[HSE06] SiO2 on Si(001) under 1.5% biaxial tension, Si atom (bonded to 1 H at 1.68 Å and 4 Si at 2.35 to 2.51 Å; bonded to the added H; 7.8 Å into the Si from the interface) at interstitial H (charge -1; 8.8 Å into the Si from the interface) in a stack (remark: one small model of the interface): net charge on Si from ground-state IAO population analysis = 0.08 e